DFT results

| formula | symmetry | case | method | remark | result |
|---|---|---|---|---|---|
| Pb2S2SeZn | C2, No. 5 | using the ZnHg2S2Se cell parameters | PET-OMAD-S (machine-learned potential) | - | incompressibility 59 GPa |
| NiS4W | P2/c, No. 13 | - | DFT (r2SCAN) | - | density ρ 6.183 g/cc; mean nearest-neighbour (NN) spacing 2.298 Å; unit-cell parameter a 5.153 Å; unit cell dimension b 6.644 Å; lattice constant c 5.819 Å; β (conventional cell) 91.33 degrees |
| Ti3Ga4 | Immm | - | DFT (PBEsol) | - | DOS within ~0.2 eV of E_F 0.516 states/eV per atom |
| C4H6N4O3S2 | P-1, No. 2 | pressure: 1 GPa | r2SCAN+D3(BJ) | doubtful | hole effective mass (harmonic mean over directions) 5.296 mₑ |
| Mg2Se3Ta | P-3m1, No. 164 | - | r2SCAN-L | - | DOS within ~0.2 eV of E_F 0.357 states/eV per atom |
| GaMg2NiO6 | R3, No. 146 | biaxially strained by -1% in the (0001) plane | DFT (r2SCAN) | - | DOS within ~0.2 eV of E_F 0.516 states/eV per atom; spin polarization near E_F -96.62 %; maximum local spin moment 0.169 μ_B; E_strained − E_unstrained 2.315 meV per atom; average in-plane stress (tensile positive) -3.369 GPa |
| ordered Sn0.5Ge0.5Pb5 | P3m1, No. 156 | - | hybrid DFT (HSE06) | - | DOS within ~0.4 eV of E_F 0.210 states/eV per atom |
| C2H6Mg | P21/c, No. 14 | - | mTASK | - | theoretical lowest direct bandgap 5.583 eV |
| Hf5Te4 | I4/m | - | PBEsol+SOC | - | DOS within ~0.2 eV of E_F 0.566 states/eV per atom |
| Mo2O8Ta | C2/m, No. 12 | - | DFT-LDA | doubtful: it includes the strain energy of another functional's geometry | formation energy -2.53 eV atom⁻¹ |
| Mo3S6Te2Ti | P3m1, No. 156 | biaxially strained by -0.8% in the (0001) plane | HSE06+D3(BJ) | - | theoretical bandgap energy 0.00 eV |
| BaPb2Te3 | P-3m1 | - | DFT (r2SCAN) | - | incompressibility 38 GPa |
| S3SeWZr | Pm, No. 6 | [001] axis strained uniaxially by +1.5% | r2SCAN+rVV10 | - | longest center-to-vertex distance in the W coordination polyhedron 2.564 Å; avg. transverse strain ε_T -0.295 % |
| ordered ScTe0.5Se0.5 | P4/mmm, No. 123 | - | hybrid DFT (HSE06) | - | formation energy -1.42 eV atom⁻¹ |
| AsBaMn | P4/nmm, No. 129 | - | rev-vdW-DF2 | - | unit-cell parameter a 3.928 Å; lattice constant c 10.22 Å; density ρ 5.628 g/cc; mean nearest-neighbour (NN) spacing 2.691 Å |
| tungsten diboride | R-3m, No. 166 | - | DFT (PBEsol) | - | formation energy -0.38 eV atom⁻¹ |
| F6RbU | R-3, No. 148 | - | SevenNet-0 (machine-learned potential) | - | incompressibility 12 GPa |
| AgAlSe2SiTe2 | C2, No. 5 | C2 ordering, 33% unlike pairs | rSCAN | - | theoretical bandgap energy 1.60 eV |
| C4Si2TiW | P3m1, No. 156 | P3m1 ordering, 10% unlike pairs | DFT (PBEsol) | - | formation energy 0.04 eV atom⁻¹ |
| C10H8Br2F2N2Pd | P-1, No. 2 | - | rVV10 | - | lowest q = 0 optical phonon frequency ν_opt (minus sign if imaginary) 43.88 1/cm |
| AuCu3Pd | C2/c, No. 15 | - | r2SCAN+SOC | doubtful: it includes the strain energy of another functional's geometry | formation energy -0.11 eV atom⁻¹ |
| Na2Ta2Se3S | P3m1 | - | PET-OMat-S (machine-learned potential) | - | incompressibility 69 GPa |
| Ba2O6SrU | Fm-3m, No. 225 | - | hybrid DFT (HSE06) | - | theoretical lowest direct bandgap 4.295 eV; hole effective mass (harmonic mean over directions) 1.525 mₑ |
| C2H6Se6 | P21/c, No. 14 | - | HSE06+D3 | - | unit-cell parameter a 9.314 Å; unit cell dimension b 4.342 Å; lattice constant c 15.42 Å; density ρ 2.902 g/cc; mean nearest-neighbour (NN) spacing 1.517 Å; β (conventional cell) 112.4 degrees |